We ran r2SCAN+rVV10 on a free-standing (011) film of 8 cation layers cut from monoclinic (P21/c) ZrO2 (with 3 × (O replaced by NH) on each face per 38 Å² cell) (remark: not checked against measurements) and found that its surface stress component parallel to the 5.13 Å lattice vector (positive = tensile) is -2.47 N/m, its surface stress perpendicular to the 5.13 Å cell edge (tensile positive) is 1.85 N/m and its abs. shear surface stress (along the 5.13 Å cell axis) is 0.65 N/m.